DFT results

formula, space group, system, theory, remark, result
Zr4HfSiN2, P-6m2, +2.4% biaxial strain in the (0001) plane, mBEEF, -, density of states within about 0.2 eV of the Fermi level 0.628 states/eV per atom
C28H24N2O4Se4, P-1, -, BLYP+D3, doubtful, mean electron effective mass 2.37 electron masses
Ca2Ni2Al, Immm, -, RPA@r2SCAN, -, formation energy -0.27 eV per atom
ZrSnSSe3, Cm, -0.8% biaxial strain in the (100) plane, rVV10, -, "density of states within about 0.2 eV of the Fermi level 0.270 states/eV per atom; energy relative to the unstrained cell 0.924 meV/atom; mean in-plane stress, positive in tension -0.751 GPa"
Pd3Nb2S8, P-3m1, -, r2SCAN+rVV10, -, volume 23.9 Å³ per atom
TlTaO4, P2/c, -, HSE06, -, mean electron effective mass 0.68 electron masses
IrNiP, P4/nmm, -, PBEsol, -, theoretical band gap 0.00 eV
V3CuN, Pm-3m, -, PET-OMat-S (machine-learned potential), -, lowest optical phonon at the zone centre (negative if imaginary) 165.3 cm⁻¹
C8O4Te2, Pnnm, +1% biaxial strain in the (001) plane, vdW-DF3-opt1, -, theoretical band gap 0.88 eV
HfZr3Co4Pt4In4, P-43m, -, LDA, -, density of states within about 0.4 eV of the Fermi level 0.809 states/eV per atom; spin polarisation near the Fermi level -16.48 %; largest spin moment on one atom 0.762 μB
Rb4CdAs2, R-3m, -, PBEsol, doubtful, mean electronic relative permittivity 5.371; long-wavelength refractive index (mean over directions) 2.317
Ge6Si3C, I-4m2, -, GFN1-xTB (tight binding), -, volume 21.1 Å³ per atom
Ba3SnO4, Amm2, -, mTASK, -, mean electron effective mass 0.92 electron masses
Ag2Ga2STe3, Pm, P1 order with 50% unlike pairs, r2SCAN, -, volume 28.7 Å³ per atom
InAl2PSb2, Cm, -, r2SCAN, -, formation energy -0.33 eV per atom
BaMg2Si2O7, C2/c, "+2% uniaxial strain along [100], other dimensions held", PET-OMAD-S (machine-learned potential), -, "energy relative to the unstrained cell 1.357 meV/atom; uniaxial stress, positive in tension 1.561 GPa"
ordered RuIn0.2Al0.8, P4/mmm, -, r2SCAN, -, density of states within about 0.2 eV of the Fermi level 0.823 states/eV per atom; shear modulus (Hill average) 105.9 GPa; Young's modulus (Hill average) 272.3 GPa; elastic constant C11 321.5 GPa; elastic constant C12 151.4 GPa; elastic constant C13 160.4 GPa
HfSn2Te6, C2/m, -0.5% uniaxial strain along [001], MS-B86bl, doubtful, density of states within about 0.2 eV of the Fermi level 0.473 states/eV per atom
RuAgF6, P-31c, at 5 GPa, HSE06, doubtful, hole mass (harmonic mean over directions) 2.711 m_e
MgZnIn2, R-3m, -, PBEsol, doubtful, mean Fermi velocity 11.41 10⁵ m/s
Si3As4, P-43m, -3% uniaxial strain along [111], r2SCAN, without LO-TO splitting, highest zone-center phonon frequency 439 cm⁻¹
CsK2MnO4, I-42m, -, r2SCAN, -, largest spin moment on one atom 1.702 μB
AgF2H, R-3m, -1% biaxial strain in the (0001) plane, PBEsol, doubtful, hole mass (harmonic mean over directions) 5.496 m_e
Ge7Si4C3, R3m, +0.8% biaxial strain in the (0001) plane, r2SCAN, -, strain normal to the (0001) plane -0.277 %